Q: What does r²SCAN+rVV10 give for a free-standing ZrO2 slab (parent phase: antipolar orthorhombic Pbca, orientation: (001), cation layers: 6) (indexed on a 10.1 × 5.3 × 5.1 Å cell, bare, doped with 2 Gd for Zr and 1 O vacancy per 53 Å² cell, dopants in the outermost cation layer) (remark: not checked against measurements; includes a lasting rearrangement of the host)?
A: The mean effective co-ordination number of gadolinium is 5.15, the average nearest-neighbor bond length of Gd is 2.272 Å, the average net Bader charge per Gd atom is 2.10 e, the closest Gd···Gd contact distance is 4.16 Å, the smallest separation between gadolinium and a vacant oxygen site is 2.40 Å and the avg. bond-vector change (far from dopants) is 0.02 Å.